{"compound": "Cd(C4H3N2Cl)2(SCN)2", "space_group": "P-1", "method": "r²SCAN+rVV10", "energy above the convex hull [meV/atom]": 349, "E_coh [eV/atom]": 4.79, "density [g/cm³]": 1.97}
{"compound": "Au2Pd3", "space_group": "P2_1/m", "method": "r²SCAN", "average volume per atom [Å3/atom]": 16.0}